formula, case, theory, remark, result
cluster of 2 zinc atoms on hydroxylated monoclinic HfO2(-111) with terminal and bridging OH densities of 2.3 and 2.3 per nm², "lowest form found, unreacted with the surface", HSE06+D3(BJ)//r²SCAN+rVV10, the same calculation in r2SCAN+rVV10 missed its lab check, "per-atom dissociation energy of the supported cluster into isolated adatoms 0.02 eV; binding energy of one atom to the rest of the adsorbed cluster, relative to an isolated adatom (positive if bound) 0.03 eV; mean adsorption energy per atom relative to free atoms (positive = exothermic) 0.43 eV"
"protolysis of Ti(CH3CH(CH3)O)4 by HCOOH in the gas phase, giving Ti(CH3CH(CH3)O)3(HCOO) and CH3CH(CH3)OH", -, transition-state theory with Eckart tunneling on PBE0-D3(BJ)//ωB97X-D3(BJ), "the same calculation in ωB97M-V missed its lab check on rates; overstated, as the saddle lies below the reactants", "log10 rate constant (cm3 molecule-1 s-1, 100 °C, high-P limit) -9.5; log10 rate constant (cm3 molecule-1 s-1, 200 °C, high-P limit) -9.5; log10 rate constant (cm3 molecule-1 s-1, 300 °C, high-P limit) -10.0; log10 rate constant (cm3 molecule-1 s-1, 400 °C, high-P limit) -10.7"
cleavage of the Si–Si bond in the Si cluster model Si(SiH3)(OH)2-SiH3 by aqueous HF2⁻, "no further explicit waters, etchant at 1 mol/L, associative path", DLPNO-CCSD(T)/CBS//B3LYP-D4 plus ωB97M-V/SMD solvation, "this method missed its lab check; with so few waters the separated reactants lie too high, so the etchant seems too reactive", "relative Gibbs energy of the pre-reactive complex (25 °C, separated reactants as zero) -3.3 kJ mol⁻¹; ΔG‡(TS1) vs. separated reactants (Si–F formation, 25 °C) 28.0 kJ mol⁻¹; ΔG of the adduct intermediate with respect to the separate reactants at 25 °C 15.0 kJ mol⁻¹; G(TS2) − G(separated reactants) for Si–Si breaking with 2 H transfers at 25 °C 31.4 kJ mol⁻¹; Gibbs free energy of the product complex relative to the separated reactants at 25 °C -135.5 kJ mol⁻¹"
adsorbate-free (100) surface of Si0.5Ge0.5 with p(2×2)-ordered tilted dimers, "Hf atom (in C9H17HfN2; bonded to 2 N and 5 C, and to Ge of the surface) of reacted HfCp(NMe2)3 (split into C9H17HfN2 (on Ge) and C2H6N (on Si)), coverage 0.82 per nm²", PBEsol ΔSCF on r²SCAN+rVV10 geometries, not checked against measurements; one random arrangement of the alloy; other products may be lower; less sure for a transition metal in a compound, Hf 4f7/2 XPS chemical shift relative to hafnium bonded to 3 N and 5 C in gaseous cyclopentadienyl tris(dimethylamino)hafnium 0.01 eV